Crystal & Space group & System & Theory & Remark & Result \\
\hline
GeP2Se6 & R3 & - & r2SCAN+rVV10 & - & mean phonon frequency ⟨ω⟩ for Ge atoms 148 1/cm; mean phonon frequency ⟨ω⟩ for P atoms 366 1/cm; mean phonon frequency ⟨ω⟩ for Se atoms 134 1/cm \\
Li2AuIn & F-43m & valence-band holes & r2SCAN+SOC & The undoped crystal's own electrons and holes change the coefficient by 10 μV/K or more up to 10²⁰ per cm³ at 300 K, up to 10²¹ at 600 K and up to 10²¹ at 900 K, and the second set's often at heavier doping and lower temperature too. Those values, of which some even have their sign reversed, hang on the overlap, and on giving electrons and holes the same relaxation time. r2SCAN can close a real gap. HSE06 gives these bands no gap & Seebeck coefficient at 900 K and a carrier concentration of 1e+18 cm⁻³ -1 μV K⁻¹; Seebeck coefficient at 900 K and a carrier concentration of 1e+19 cm⁻³ -1 μV K⁻¹; Seebeck coefficient at 900 K and a carrier concentration of 1e+20 cm⁻³ -1 μV K⁻¹; Seebeck coefficient at 900 K and a carrier concentration of 1e+21 cm⁻³ -2 μV K⁻¹ \\